Calculated properties

* In-Ga-O in the amorphous phase (In:Ga at. ratio 1:5), Ga atom (bonded to 4 O; 3.19 Å from the defect) at an O vacancy holding two H (charge 0; as two H on metals; the missing O was bonded to 3 Ga; nearest metals Ga at 1.9 Å, Ga at 2.0 Å, Ga at 2.1 Å, Ga at 3.7 Å and Ga at 3.9 Å): LAK on r²SCAN geometries (remark: such values missed their lab check; a learned potential made the glass) C_Q(⁷¹Ga) 9.5 MHz
* α-cristobalite SiO$_{2}$ (101) with silanol number α$_{OH}$ = 4.9 nm⁻² (single silanols), N atom (in C8H17FeN2; bonded to 2 C and Fe; accepting an H bond from O; one of 2 alike) of the adsorbed product of the step O-H* + Fe(iPr-amd)2 → O-Fe(iPr-amd)* + HiPr-amd (iPr-amd = N,N'-diisopropylacetamidinato), at a coverage of 0.61/nm²: r²SCAN ΔSCF on r²SCAN+rVV10 geometries (remark: not checked against measurements; the product may have lower forms) N 1s XPS shift due to initial-state effects, relative to N with 3 bonded H neighbors in NH$_{3}$ vapor 0.58 eV
* Si-O bond breaking by F⁻(aq) in SiO$_{2}$ modeled as a Si(OH)F$_{2}$-OSiH$_{3}$ cluster, 4 extra explicit H2O, [etchant] = 1 M, associative pathway: DLPNO-CCSD(T)/CBS//B3LYP-D4 plus ωB97M-V/SMD solvation (remark: this method missed its lab check; in ωB97M-V/SMD it lies below a neighboring minimum, so is no barrier from that side; the vibrations don't confirm a saddle) first transition-state free energy referenced to the reactants at infinite separation (silicon–fluorine bond formation, 25 °C) 15.3 kJ/mol
* SiC in F-43m, #216, N_C at the C core of the 30° Shockley partial dislocation, Burgers vector 1/6⟨112⟩, line along ⟨110⟩, glide plane (111), core structure: glide set, with its core atoms paired along the line, one defect per 12.3 Å of line: HSE06 on r²SCAN geometries (remark: not checked against measurements) thermodynamically stable defect charge state at the core, midgap Fermi level 0.00 e, most stable charge state in the bulk with the Fermi level at mid-gap 1 e, core-site defect level (+1/0) above bulk E$_{v}$ 0.69 eV, core-site defect level (0/-1) above bulk E$_{v}$ 1.77 eV
* hydroxylated α-Al$_{2}$O$_{3}$ (0001) facet with bridge-bonded OH at a surface concentration of 15.3/nm², Cl atom (in Cl2Hf; bonded to Hf; one of 2 alike) of the adsorbed product of the step O-H* + O-HfCl3* → (O)2HfCl2* + HCl (earlier: HfCl4 binds at O-H and loses Cl as HCl), at a coverage of 0.73/nm²: HSE06 ΔSCF on r²SCAN+rVV10 geometries (remark: not checked against measurements; the product may have lower forms) chemical shift ΔE$_{b}$ of the chlorine 2p3/2 binding energy relative to chlorine bonded to hafnium in HfCl$_{4}$ vapour -3.48 eV
* gaseous GeMe3(StBu), name: (tert-butanethiolato)trimethylgermane: binary-encounter-Bethe (BEB) theory on G0W0 levels//ωB97X-D3(BJ) (remark: not checked against measurements) 10 eV total electron ionisation (EI) cross-section 0.398 Å², 12 eV total electron ionisation (EI) cross-section 1.62 Å², 15 eV total electron ionisation (EI) cross-section 4.80 Å², 20 eV total electron ionisation (EI) cross-section 11.9 Å², 30 eV total electron ionisation (EI) cross-section 21.5 Å², 50 eV total electron ionisation (EI) cross-section 28.6 Å²
* C in Fd-3m, vacancy of C next to a vacancy of C, net spin 1 μB at charge -1 and 0 μB at charge -2: DFT-HSE06 (remark: the spin is unsure; may be a broken-symmetry spin state) ΔQ (-1/-2) 0.34 amu^½ Å, largest atomic displacement between the -1 and -2 charge states 0.04 Å
* reaction Ru(Me-amd)2(CO)2* → Ru(Me-amd)(CO)2* + Me-amd* on Ru(0001) precovered with 1.9 Me-amd per nm², 1.59 nm² cell, Me-amd: N,N'-dimethylacetamidinate: rev-vdW-DF2 r(Ru···N) of the scissile bond in the transition structure 2.79 Å, imaginary frequency of the transition state (magnitude, rigid slab) 93 cm⁻¹, Bader charge on the adsorbate in the transition state (net) -1.34 e, zero-point vibrational energy correction to the forward reaction barrier -0.08 eV
* m-HfO$_{2}$, carbon-vacancy pair ($\mathrm{C_{O}}$–$\mathrm{v_{O}}$), O sites: CN = 4 to Hf, d$_{avg}$ = 2.20 Å, and CN = 3 to Hf, d$_{avg}$ = 2.08 Å, M = 0 μB (q = +2), 1 μB (q = +1), metastable at q = +2: DD-r²SCAN (remark: one charge is never the lowest (negative U); a lower electronic state was found; one vibration describes it poorly; such values missed their lab check) Huang-Rhys parameter for charge state +2, from the relaxed geometry of charge state +1 42, effective phonon energy ħΩ in charge state +2, along the +2/+1 configuration coordinate 32 meV, Huang-Rhys parameter for charge state +1, from the relaxed geometry of charge state +2 100, effective phonon energy ħΩ in charge state +1, along the +2/+1 configuration coordinate 32 meV
* monoclinic Ga$_{2}$O$_{3}$, lithium-titanium pair ($\mathrm{Li_{Ga}}$–$\mathrm{Ti_{Ga}}$), charge +2, spin 3/2, on the Ga site with 4 O at a mean 1.84 Å and the Ga site with 6 O at a mean 2.00 Å, about Cs symmetry, nucleus: Ga with 6 O at 1.93 to 2.06 Å, 4.4 Å from the atom with the most spin, mean of 2 alike: PBEsol on HSE06 geometries (remark: the ground state is unsure) net spin within the atom's Voronoi cell -0.005 electrons
* Al$_{3}$InP$_{4}$ in P-43m, #215, platinum-for-indium substitution ($\mathrm{Pt_{In}}$), ordered phase of the alloy: DFT-HSE06 nearest-neighbor Pt-P distance (charge state -1) 2.35 Å, Pt off-site displacement, q = -1 0.16 Å, nearest-neighbor Pt-P distance (charge state -2) 2.36 Å, Pt off-site displacement, q = -2 0.01 Å
* polar orthorhombic HfO$_{2}$ (Pca2₁) with N on 3.12% of anion sites, charge-compensated by vacancies on 1.56% of O sites, (001) film at 0% biaxial strain, Hf32O61N2 cell, lowest unconstrained path found for polarization reversal in 32 formula units: DFT-PBEsol (remark: not checked against measurements; the path passes a structure below both polar states) ferroelectric switching barrier 40.0 meV per formula unit
* Si-H bond cleavage in Si(OH)$_{3}$-H by HF in the presence of H$_{3}$O⁺ in water, microsolvated by 3 additional H2O, c(preassociated etchant) = 1 mol/L, associative path: LC-ωPBE-D3(BJ)/SMD//B3LYP-D4 (remark: this method missed its lab check) activation free energy at 25 °C (largest rise from the reactants or any earlier minimum) 77.5 kJ/mol, log10 of the per-bond transition state theory rate in s⁻¹ at 25 °C with 1 M preformed etchant complex -0.8
* bare Pd(111), ordered monolayer of the amine C18H39N (R-NH2 → RNH2*, R = octadecyl), 3.81 molecules per nm², 1 per cell: r²SCAN+rVV10 on rev-vdW-DF2 geometries (remark: this kind of calculation missed its lab check; r2SCAN+rVV10's magnetism here may be an artefact; such changes were mostly too negative) work function shift relative to the uncoated surface -2.75 eV
* NH$_{2}$/H-terminated GaN(10-10) (NH$_{2}$ on every top Ga, H on every top N) with 1.0 NH$_{2}$ nm⁻² exchanged for F, A = 0.99 nm² per surface cell: RPBE//r²SCAN+rVV10 vacuum-level shift ΔE$_{vac}$ from the unmodified surface, with the slab-interior potential as reference 0.29 eV
* Si$_{2}$N$_{2}$O in Cmc2$_{1}$, #36, nickel-for-silicon substitution ($\mathrm{Ni_{Si}}$), M$_{tot}$ = 5 μ_B at q = +1, M$_{tot}$ = 4 μ_B at q = 0: HISS (remark: the spin is unsure; such barriers missed their lab check, and real ones can be far lower) hole capture barrier E$_{b}$ (classical, CCD, initial charge state q = 0) 0.00 eV, hole capture barrier from Marcus theory (initial charge state 0) 0.00 eV
* amorphous In-Ga oxide (In:Ga = 3:1), O atom (bonded to 2 In and 1 Ga; to 3 In and 1 Ga without the defect; 2.64 Å from the defect) at interstitial H (charge +1; as a hydroxyl; nearest metals In at 2.6 Å, In at 2.6 Å, In at 2.6 Å, In at 2.8 Å and In at 3.2 Å): DFT-r2SCAN (remark: not checked against measurements; a learned potential made the glass; includes a lasting rearrangement of the glass; without the cell's charged background, about 0.2 eV higher per unit of positive charge; with the core hole its sign may differ) O 1s binding energy shift in the initial-state approximation, relative to the O mean in the pristine film -0.34 eV, initial-state oxygen 1s core-electron binding energy minus that of the same atom without the defect -0.12 eV
* adsorbed C2 on the mixed Ru/Si-terminated (110) surface of CsCl-type RuSi with a precoverage of 14.4 Si atoms per nm², lateral cell area: 0.97 nm²: rev-vdW-DF2 (remark: this method missed its lab check on clean surfaces) ΔE$_{f}$ [CH$_{4}$(g)/H$_{2}$(g) reference] 4.01 eV, change in adsorbate binding energy from the clean surface (positive = weakened, negative = strengthened) -0.31 eV
* amorphous InGaZnO$_{4}$ surface carrying 6.9 × 10¹⁴ OH/cm², band of the Ga-O stretch of O bonded to Ga and Si (one mode per cell) at the reacting site before the step O-SiH2(NEt2)* + H2O → O-SiH2(OH)* + HNEt2 (earlier: SiH2(NEt2)2 binds at O-H and loses NEt2 as HNEt2), A$_{cell}$ = 1.2 nm²: DFT-PBEsol (remark: not checked against measurements; one small patch, and a learned potential made the glass) surface-normal component of the infrared intensity per cell 11 km/mol
* wurtzite Al$_{0.67}$Sc$_{0.33}$N(0001) thin-film capacitor with its top and bottom Mo(110) electrodes shorted together, 8 cation planes thick, ordered alloy with zigzag chains of the rarer cation, bcc Mo strained to fit the film, abrupt single-domain model, with Pt in place of the metal of the electrode's first plane at its top interface, at the bottom electrode: TASK on r²SCAN+rVV10 geometries (remark: the same calculation in r2SCAN+rVV10 missed its lab check; an electrode reconstructed; includes any change in the interface's bonding) switching-induced shift of the electron injection barrier (P away from minus toward the electrode) -0.34 eV
* amorphous In-Ga-Zn-O (In:Ga:Zn = 1:4:1), O atom (neighbours Ga at 1.83 Å (which has 4 O), Ga at 1.87 Å (4 O), In at 2.21 Å (6 O)), sample 4, generated by quenching, no defect introduced, smeared by 1 eV, energy axis anchored to the peak position measured for ZnO: LAK with a full core hole on r²SCAN geometries (remark: such values missed their lab check; a learned potential made the glass) O K-edge absorption onset at a cross section of 0.25 Mb 532.57 eV, absorption-weighted mean photon energy ⟨E⟩ at the O K edge from 528 to 548 eV 538.51 eV, O K-edge NEXAFS peak position (1st of 3) 533.7 eV, E$_{peak}$ (O K-edge XAS, 2nd of 3 peaks) 536.1 eV, O K-edge XAS peak energy E$_{peak}$ (3rd of 3) 537.9 eV
* amorphous In-Ga-Zn-O (In:Ga:Zn = 3:2:1), O atom (neighbours Ga at 1.83 Å (which has 4 O), Zn at 1.94 Å (4 O), In at 2.35 Å (6 O), In at 2.50 Å (6 O); 2.53 Å from the defect) at an O vacancy (charge +2; the missing O was bonded to 2 In and 1 Ga; nearest metals Ga at 2.3 Å, In at 2.5 Å, In at 2.6 Å, Zn at 2.9 Å and In at 3.1 Å): DFT-r2SCAN (remark: not checked against measurements; a learned potential made the glass; without the cell's charged background, about 0.2 eV higher per unit of positive charge; with the core hole its sign may differ) O 1s binding energy shift in the initial-state approximation, relative to the O mean in the pristine film 0.36 eV, initial-state oxygen 1s core-electron binding energy minus that of the same atom without the defect 0.56 eV
* reaction 1/2 [CoCl2]2(g) + 2/3 SiH3CH3(g) → Co(s) + 2/3 SiCl3CH3(g) + H2(g): ωB97M-V with measured sublimation enthalpies (remark: this method missed its lab check) ΔH$_{rxn}$(298 K) -2.06 eV
* [Ge(C$_{3}$H$_{2}$O$_{4}$)(H$_{2}$O)](aq), trigonal pyramidal, singlet, ligand bound by 2 carboxyl O; ligand, in any protonation state: malonate: B3LYP-D4/C-PCM with no outer waters internuclear distance between the most positively charged H and the O bonded to it 0.975 Å, zero-point energy 208.2 kJ/mol, number of atoms coordinated to Ge 3
* short-circuited capacitor of tetragonal P4mm PbTiO$_{3}$(001) with Ru-terminated RuAl(001) electrodes, 16 cation planes thick, ending in TiO2 below and PbO above, CsCl-type RuAl strained to fit the film, abrupt single-domain model, at the top electrode: PBEsol with a finer k-mesh on r²SCAN+rVV10 geometries (remark: the same calculation in r2SCAN+rVV10 missed its lab check; the electrode is strained by up to 8.0%; carriers spilled into the film in r2SCAN+rVV10, so barriers and fields reflect a pinned band edge, not the interface; includes any change in the interface's bonding) switching-induced shift of the electron injection barrier (P away from minus toward the electrode) -0.10 eV
* zinc-blende InP in F-43m, vacancy of In next to interstitial H, charge -1, spin 1/2, about Cs symmetry, nucleus: P with 4 In at 2.56 to 2.57 Å, 4.06 Å from the atom with the most spin, mean of 2 alike: DFT-HSE06 net spin within the atom's Voronoi cell 0.042 electrons, net s-electron spin within the atom's projector augmented-wave sphere 0.002 electrons, atomic p spin population ρ$_{p}$ (PAW sphere) 0.024 electrons
* gaseous Ba(OH), name: hydroxobarium: G0W0@ωB97X-D3(BJ)//ωB97X-D3(BJ) (remark: not checked against measurements) vertical ionization energy from occupied level 1 (counted from the HOMO, degenerate levels as one) 4.7 eV, vertical ionization energy from occupied level 2 (counted from the HOMO, degenerate levels as one) 9.9 eV, vertical ionization energy from occupied level 3 (counted from the HOMO, degenerate levels as one) 14.2 eV, vertical ionization energy from occupied level 4 (counted from the HOMO, degenerate levels as one) 27.7 eV
* Mg in place of Hf at the 180° domain wall on (100) in polar orthorhombic (Pca21) Hf0.5Zr0.5O2, with the tetragonal pattern reversed and the polar layers in register, cations ordered in planes that alternate along c, charge -2, defect at (0, 0, 0) of the non-polar parent's cell, one defect per 51 Å² of wall: HSE06 on r²SCAN+rVV10 geometries (remark: not checked against measurements; uncorrected for its images' field, which can attract the wall) absolute energy difference between the two domains 0.015 eV
* aqueous oxidation of an edge SiHF-Si linkage in an H-terminated 10-atom Si cluster that represents the (100) surface, by peracetic acid in the presence of HF, nonconcerted oxidation, 3 additional explicit H₂O, 1 M preformed etchant complex: PBE0-D3(BJ)/SMD//B3LYP-D4 (remark: this method missed its lab check) activation free energy at 25 °C (largest rise from the reactants or any earlier minimum) 65.6 kJ/mol, log10 of the per-bond transition state theory rate in s⁻¹ at 25 °C with 1 M preformed etchant complex 1.3
* CdS in F-43m, #216, (111) cleavage, complementary Cd- and S-terminated surfaces, initial interplanar distance 2.54 Å at the cleavage plane: DFT-r2SCAN (remark: on a k-mesh that may miss the band edges) theoretical band-gap energy at an unrelaxed cleavage opening of 0.15 Å 1.44 eV, theoretical band-gap energy at an unrelaxed cleavage opening of 0.3 Å 1.23 eV, theoretical band-gap energy at an unrelaxed cleavage opening of 0.45 Å 0.97 eV, theoretical band-gap energy at an unrelaxed cleavage opening of 0.6 Å 0.70 eV, theoretical band-gap energy at an unrelaxed cleavage opening of 0.8 Å 0.33 eV, theoretical band-gap energy at an unrelaxed cleavage opening of 1.05 Å 0.00 eV
* a Ge vacancy near the interface of SiO2 on Si0.5Ge0.5(001) strained to Si, 9.1 Å into the Si0.5Ge0.5 from interface 2, at a site bonded to 2 Ge + 2 Si: DFT-r2SCAN (remark: one site in one model; one charge is only metastable; the same calculation in HSE06 missed its lab check) (+1/0) charge transition level above the VBM of Si$_{0.5}$Ge$_{0.5}$ -0.44 eV, (-3/-4) charge transition level above the VBM of Si$_{0.5}$Ge$_{0.5}$ 1.05 eV
* zincblende ZnTe, bismuth-for-zinc substitution ($\mathrm{Bi_{Zn}}$), most stable configuration of each charge state: DFT-HSE06 (remark: not checked against measurements) relaxation volume ΔV$_{rel}$ of the 0 charge state 27.6 Å³, biaxial strain coefficient of the formation energy, (001) plane, tensile strain positive, charge state q = 0 -76 meV/%, rate of change of the formation energy with uniaxial-stress tensile strain along [110], q = 0, lowest value over orientations -46 meV/%, strain derivative of the defect formation energy for uniaxial stress along [110] (tensile strain positive), charge state 0, maximum over defect orientations -28 meV/%